Crystal  Case  Theory  Remark  Result
amorphous InGaZnO_x (In/Ga/Zn molar ratio 1/4/1)  O atom (bonded to 1 In and 2 Ga; 2.77 Å from the defect) at an O vacancy holding one H (charge +1; as H on metal; the missing O was bonded to 1 In, 1 Ga and 1 Zn; nearest metals Ga at 2.1 Å, Zn at 2.1 Å, In at 2.7 Å, Ga at 2.7 Å and Zn at 3.1 Å)  r²SCAN  such values missed their lab check; a learned potential made the glass  ¹⁷O NMR quadrupolar coupling parameter C_Q 5.42 MHz; quadrupolar asymmetry 0.39
amorphous Ga-Zn-O with Ga:Zn = 5:1  O atom (bonded to 3 Ga; 2.73 Å from the defect) at an O vacancy (charge 0; the missing O was bonded to 3 Ga; nearest metals Ga at 1.5 Å, Ga at 1.6 Å, Ga at 2.1 Å, Ga at 3.6 Å and Ga at 3.7 Å)  LAK on r2SCAN geometries  such values missed their lab check; a learned potential made the glass  ¹⁷O NMR quadrupolar coupling parameter C_Q 5.02 MHz
amorphous InGaZnO_x (In/Ga/Zn molar ratio 1/3/2)  O atom (bonded to 1 Ga and 2 Zn; 3.62 Å from the defect) at interstitial H (charge -1; as a hydroxyl; nearest metals Ga at 2.4 Å, Zn at 2.5 Å, In at 2.6 Å, Zn at 2.8 Å and Zn at 2.8 Å)  HSE06 on r2SCAN geometries  such values missed their lab check; a learned potential made the glass; metals trap two of the electrons, and in HSE06 such forms are almost never as stable as charge +1  ¹⁷O NMR quadrupolar coupling parameter C_Q -3.31 MHz
amorphous Ga-Zn-O with Ga:Zn = 1:2  O atom (bonded to 1 Ga and 3 Zn; 2.89 Å from the defect) at an O vacancy (charge +2; the missing O was bonded to 1 Ga and 3 Zn; nearest metals Zn at 2.3 Å, Zn at 2.8 Å, Zn at 3.3 Å, Zn at 3.3 Å and Zn at 3.6 Å)  r²SCAN  such values missed their lab check; a learned potential made the glass; includes a lasting rearrangement of the glass  ¹⁷O NMR quadrupolar coupling parameter C_Q 2.54 MHz; quadrupolar asymmetry 0.87
amorphous In-Ga-O with In:Ga = 3:1  O atom (bonded to 2 In and 1 Ga at 1.82 to 2.26 Å), melt-quench model no. 6, without defects  r2SCAN with semicore states  such values missed their lab check; a learned potential made the glass  ¹⁷O NMR quadrupolar coupling parameter C_Q 4.95 MHz
a-In2O3  O atom (bonded to 4 In; 3.47 Å from the defect) at interstitial H (charge -1; as a hydroxyl; nearest metals In at 2.6 Å, In at 2.7 Å, In at 2.7 Å, In at 2.7 Å and In at 2.9 Å)  LAK on r2SCAN geometries  such values missed their lab check; a learned potential made the glass; it may ionize in a larger cell; metals trap two of the electrons, and in HSE06 such forms are almost never as stable as charge +1  ¹⁷O NMR quadrupolar coupling parameter C_Q -1.43 MHz
amorphous InGaZnO_x (In/Ga/Zn molar ratio 3/1/1)  O atom (bonded to 2 In, 1 Ga and 1 Zn; 2.53 Å from the defect) at an O vacancy holding one H (charge -1; as H on metal; the missing O was bonded to 2 In and 2 Zn; nearest metals Zn at 1.7 Å, In at 1.9 Å, Zn at 2.2 Å, In at 2.4 Å and Zn at 3.3 Å)  r²SCAN  such values missed their lab check; a learned potential made the glass; it may ionize in a larger cell; metals trap two of the electrons, and in HSE06 such forms are almost never as stable as charge +1  ¹⁷O NMR quadrupolar coupling parameter C_Q -1.26 MHz; quadrupolar asymmetry 0.34
amorphous In-Ga-O with In:Ga = 1:1  O atom (bonded to 3 In; 3.19 Å from the defect) at an O vacancy with one H 3.2 Å away (charge -1; as H on metal; the missing O was bonded to 1 In and 2 Ga; the metals nearest to the vacant site are In at 1.7 Å, Ga at 1.7 Å, Ga at 2.2 Å, Ga at 2.6 Å and Ga at 3.5 Å)  HSE06 on r2SCAN geometries  such values missed their lab check; a learned potential made the glass; metals trap two of the electrons, and in HSE06 such forms are almost never as stable as charge +1; includes a lasting rearrangement of the glass  ¹⁷O NMR quadrupolar coupling parameter C_Q 5.97 MHz
amorphous In-Zn-O with In:Zn = 2:1  O atom (bonded to 2 In and 2 Zn; 2.70 Å from the defect) at an O vacancy holding one H (charge +1; as H on metal; the missing O was bonded to 2 In and 2 Zn; nearest metals Zn at 2.2 Å, Zn at 2.3 Å, In at 2.3 Å, In at 2.6 Å and In at 3.0 Å)  r²SCAN  such values missed their lab check; a learned potential made the glass  ¹⁷O NMR quadrupolar coupling parameter C_Q -2.90 MHz; quadrupolar asymmetry 0.08
amorphous In-Ga-Zn oxide (In:Ga:Zn = 3:2:1)  O atom (bonded to 3 In, 1 Ga and 1 Zn at 2.07 to 2.43 Å), defect-free, quenched sample 5  r2SCAN with semicore states  such values missed their lab check; a learned potential made the glass  ¹⁷O NMR quadrupolar coupling parameter C_Q 1.42 MHz
amorphous InGaZnO_x (In/Ga/Zn molar ratio 2/3/1)  O atom (bonded to 1 In, 1 Ga and 1 Zn; 2.82 Å from the defect) at an O vacancy (charge 0; the missing O was bonded to 2 In and 1 Ga; nearest metals Ga at 1.5 Å, In at 1.7 Å, In at 2.5 Å, Ga at 2.8 Å and Zn at 3.1 Å)  HSE06 on r2SCAN geometries  such values missed their lab check; a learned potential made the glass  ¹⁷O NMR quadrupolar coupling parameter C_Q 6.05 MHz
amorphous In-Ga-O with In:Ga = 1:2  O atom (bonded to 2 In and 1 Ga; 4.00 Å from the defect) at an O vacancy (charge +2; the missing O was bonded to 2 In and 1 Ga; nearest metals In at 1.6 Å, Ga at 2.6 Å, In at 2.6 Å, Ga at 3.1 Å and Ga at 3.6 Å)  r²SCAN  such values missed their lab check; a learned potential made the glass; includes a lasting rearrangement of the glass  ¹⁷O NMR quadrupolar coupling parameter C_Q 4.27 MHz; quadrupolar asymmetry 0.38
amorphous In-Ga-O with In:Ga = 1:5  O atom (bonded to 1 In and 3 Ga at 1.86 to 2.39 Å), melt-quench model no. 4, without defects  r2SCAN with semicore states  such values missed their lab check; a learned potential made the glass  ¹⁷O NMR quadrupolar coupling parameter C_Q 3.69 MHz
amorphous InGaZnO_x (In/Ga/Zn molar ratio 5/1/6)  O atom (bonded to 4 Zn; 2.90 Å from the defect) at an O vacancy with one H 2.1 Å away (charge -1; as H on metal; the missing O was bonded to 2 In and 2 Zn; the metals nearest to the vacant site are In at 1.4 Å, Zn at 2.2 Å, Zn at 2.6 Å, Zn at 2.7 Å and In at 2.7 Å)  r²SCAN  such values missed their lab check; a learned potential made the glass; the structure isn't a minimum in HSE06; it may ionize in a larger cell; metals trap two of the electrons, and in HSE06 such forms are almost never as stable as charge +1  ¹⁷O NMR quadrupolar coupling parameter C_Q 3.43 MHz; quadrupolar asymmetry 0.70
amorphous InGaZnO_x (In/Ga/Zn molar ratio 2/1/3)  O atom (bonded to 2 In and 1 Zn; 2.64 Å from the defect) at interstitial H (charge -1; as a hydroxyl; nearest metals Ga at 2.3 Å, Zn at 2.6 Å, Ga at 2.6 Å, In at 2.8 Å and In at 2.8 Å)  HSE06 on r2SCAN geometries  such values missed their lab check; a learned potential made the glass; metals trap two of the electrons, and in HSE06 such forms are almost never as stable as charge +1; includes a lasting rearrangement of the glass  ¹⁷O NMR quadrupolar coupling parameter C_Q 6.47 MHz
amorphous Ga-Zn-O with Ga:Zn = 1:5  O atom (neighbours Ga at 1.84 Å (which has 4 O), Zn at 1.93 Å (4 O), Zn at 2.03 Å (5 O), Zn at 2.04 Å (4 O); 3.05 Å from the defect) at interstitial H (charge -1; as H on metal; nearest metals Zn at 1.7 Å, Zn at 1.8 Å, Zn at 2.9 Å, Zn at 3.0 Å and Ga at 3.1 Å)  r²SCAN  such values missed their lab check; a learned potential made the glass; usually not the lowest form at this charge  ¹⁷O NMR quadrupolar coupling parameter C_Q 2.83 MHz; quadrupolar asymmetry 0.72
amorphous Ga-Zn-O with Ga:Zn = 1:1  O atom (bonded to 2 Ga and 2 Zn at 1.90 to 2.06 Å), melt-quench model no. 5, without defects  r2SCAN with semicore states  such values missed their lab check; a learned potential made the glass  ¹⁷O NMR quadrupolar coupling parameter C_Q -2.43 MHz
amorphous InGaZnO4  O atom (bonded to 2 In and 2 Zn; 3.99 Å from the defect) at an O vacancy with one H 2.6 Å away (charge -1; as H on metal; the missing O was bonded to 1 In, 1 Ga and 1 Zn; the metals nearest to the vacant site are In at 1.5 Å, Ga at 1.6 Å, Ga at 2.6 Å, Ga at 3.5 Å and Ga at 3.6 Å)  LAK on r2SCAN geometries  such values missed their lab check; a learned potential made the glass; the structure isn't a minimum in HSE06; metals trap two of the electrons, and in HSE06 such forms are almost never as stable as charge +1  ¹⁷O NMR quadrupolar coupling parameter C_Q 2.11 MHz
amorphous In-Ga-O with In:Ga = 2:1  O atom (bonded to 2 In and 1 Ga; 3.61 Å from the defect) at an O vacancy with one H 4.4 Å away (charge +1; as H on metal; the missing O was bonded to 1 In and 2 Ga; the metals nearest to the vacant site are Ga at 2.1 Å, Ga at 2.5 Å, In at 2.7 Å, In at 3.1 Å and Ga at 3.2 Å)  r²SCAN  such values missed their lab check; a learned potential made the glass  ¹⁷O NMR quadrupolar coupling parameter C_Q 5.93 MHz; quadrupolar asymmetry 0.19
amorphous In-Zn-O with In:Zn = 1:3  O atom (bonded to 4 Zn; 3.81 Å from the defect) at two interstitial H from a split H2 (charge 0; as one H on metal and a hydroxyl; the metals nearest to either H are Zn at 1.6 Å, Zn at 2.3 Å, Zn at 2.4 Å, Zn at 2.4 Å and Zn at 2.6 Å)  HSE06 on r2SCAN geometries  such values missed their lab check; a learned potential made the glass  ¹⁷O NMR quadrupolar coupling parameter C_Q 0.88 MHz
amorphous In-Zn-O with In:Zn = 5:1  O atom (bonded to 4 In; 3.49 Å from the defect) at an O vacancy with one H 2.1 Å away (charge -1; as H on metal; the missing O was bonded to 3 In; the metals nearest to the vacant site are In at 1.7 Å, In at 1.8 Å, In at 2.2 Å, In at 3.6 Å and In at 3.9 Å)  LAK on r2SCAN geometries  such values missed their lab check; a learned potential made the glass; the structure isn't a minimum in HSE06; metals trap two of the electrons, and in HSE06 such forms are almost never as stable as charge +1  ¹⁷O NMR quadrupolar coupling parameter C_Q 2.79 MHz
a-Ga2O3  O atom (bonded to 3 Ga; 2.99 Å from the defect) at interstitial H (charge -1; as a hydroxyl; nearest metals Ga at 2.5 Å, Ga at 2.6 Å, Ga at 3.1 Å, Ga at 3.1 Å and Ga at 3.2 Å)  HSE06 on r2SCAN geometries  such values missed their lab check; a learned potential made the glass; metals trap two of the electrons; includes a lasting rearrangement of the glass  ¹⁷O NMR quadrupolar coupling parameter C_Q 4.99 MHz
amorphous Ga-Zn-O with Ga:Zn = 2:1  O atom (bonded to 2 Ga and 2 Zn; 3.35 Å from the defect) at interstitial H (charge +1; as a hydroxyl; nearest metals Ga at 2.3 Å, Ga at 2.5 Å, Ga at 2.5 Å, Ga at 2.7 Å and Zn at 2.8 Å)  LAK on r2SCAN geometries  such values missed their lab check; a learned potential made the glass; includes a lasting rearrangement of the glass  ¹⁷O NMR quadrupolar coupling parameter C_Q -2.94 MHz
amorphous InGaZnO_x (In/Ga/Zn molar ratio 2/1/2)  O atom (bonded to 1 In and 2 Ga; 2.60 Å from the defect) at an O vacancy with one H 2.9 Å away (charge -1; as H on metal; the missing O was bonded to 2 Ga and 1 Zn; the metals nearest to the vacant site are In at 2.1 Å, In at 2.1 Å, Zn at 2.2 Å, Zn at 3.3 Å and Ga at 3.4 Å)  r²SCAN  such values missed their lab check; a learned potential made the glass; it may ionize in a larger cell; metals trap two of the electrons, and in HSE06 such forms are almost never as stable as charge +1; includes a lasting rearrangement of the glass  ¹⁷O NMR quadrupolar coupling parameter C_Q 4.95 MHz; quadrupolar asymmetry 0.47
amorphous In-Zn-O with In:Zn = 1:5  O atom (bonded to 4 Zn; 3.23 Å from the defect) at an O vacancy (charge +2; the missing O was bonded to 2 In and 2 Zn; nearest metals In at 2.4 Å, In at 2.5 Å, Zn at 2.6 Å, Zn at 2.6 Å and Zn at 3.4 Å)  LAK on r2SCAN geometries  such values missed their lab check; a learned potential made the glass  ¹⁷O NMR quadrupolar coupling parameter C_Q 2.31 MHz
amorphous In-Ga-Zn oxide (In:Ga:Zn = 4:1:1)  O atom (bonded to 4 In; 3.39 Å from the defect) at an O vacancy with one H 4.0 Å away (charge -1; as H on metal; the missing O was bonded to 4 In; the metals nearest to the vacant site are In at 1.7 Å, In at 1.9 Å, In at 2.0 Å, Zn at 3.7 Å and Ga at 3.8 Å)  LAK on r2SCAN geometries  such values missed their lab check; a learned potential made the glass; metals trap two of the electrons, and in HSE06 such forms are almost never as stable as charge +1  ¹⁷O NMR quadrupolar coupling parameter C_Q -2.44 MHz
amorphous InGaZnO_x (In/Ga/Zn molar ratio 3/1/2)  O atom (bonded to 3 In and 1 Zn; 2.81 Å from the defect) at an O vacancy with one H 2.8 Å away (charge -1; as H on metal; the missing O was bonded to 1 In, 1 Ga and 2 Zn; the metals nearest to the vacant site are Ga at 1.5 Å, In at 1.8 Å, Zn at 2.7 Å, Zn at 2.9 Å and Zn at 3.0 Å)  r²SCAN  such values missed their lab check; a learned potential made the glass; it may ionize in a larger cell; metals trap two of the electrons, and in HSE06 such forms are almost never as stable as charge +1  ¹⁷O NMR quadrupolar coupling parameter C_Q -1.88 MHz; quadrupolar asymmetry 0.56
amorphous In-Ga-Zn oxide (In:Ga:Zn = 1:3:6)  O atom (bonded to 1 Ga and 3 Zn; 3.37 Å from the defect) at an O vacancy with one H 2.9 Å away (charge -1; as H on metal; the missing O was bonded to 1 Ga and 3 Zn; the metals nearest to the vacant site are Zn at 1.7 Å, Ga at 1.7 Å, Zn at 1.7 Å, Zn at 2.6 Å and Zn at 2.9 Å)  LAK on r2SCAN geometries  such values missed their lab check; a learned potential made the glass; metals trap two of the electrons, and in HSE06 such forms are almost never as stable as charge +1  ¹⁷O NMR quadrupolar coupling parameter C_Q -2.67 MHz